Computed values

Fe2Ir2O7 in Fd-3m by LDA (remark: not the ground state) -> density of states within about 0.4 eV of the Fermi level 0.881 states/eV per atom, spin polarisation near the Fermi level -22.27 %, largest spin moment on one atom 3.683 μB